{"compound": "double perovskite Ca2FeMoO6", "method": "PBEsol", "remark": "doubtful", "minimum first-shell coordination distance d_min of O [Å]": 1.912, "longest O–neighbour distance in the first coordination sphere [Å]": 1.938}
{"compound": "Ti8CN3", "space_group": "P2/m, #10", "system": "at 3 GPa", "method": "PBEsol", "V/N [Å^3/atom]": 12.1}